ωB97M-V//ωB97X-D3(BJ) run on anion dissociation (SnF₄⁻ → SnF₃ + F⁻, gas phase) (remark: not checked against measurements) finished: D(0 K) = 3.65 eV
ωB97M-V//ωB97X-D3(BJ) run on gas-phase dissociation ZrCl(OMe)3⁻ → Zr(OMe)3⁻ + Cl (remark: not checked against measurements; the ion is at best metastable; a dipole-bound anion wouldn't show in this basis) finished: D(0 K) = 4.92 eV
ωB97M-V//ωB97X-D3(BJ) run on breakup of the loosely bound anionic complex CH₂FCl⁻ into free F⁻ and neutral CH₂Cl in vacuum (remark: not checked against measurements) finished: D(0 K) = 1.65 eV
ωB97M-V//ωB97X-D3(BJ) run on OH⁺ formation by elimination of neutral ZrCl₂(OH) from gas-phase ZrCl₂(OH)₂⁺ (remark: not checked against measurements) finished: D(0 K) = 7.83 eV